Computed values

tetragonal Bi1 Ga1 Pt2 Zr2 (I-42d), Zr monovacancy; DFT-HSE06; transition level above valence band (-2/-3): 0.56 eV; transition level below conduction band (-2/-3): 0.68 eV; transition level above valence band (-3/-4): 0.74 eV; transition level below conduction band (-3/-4): 0.51 eV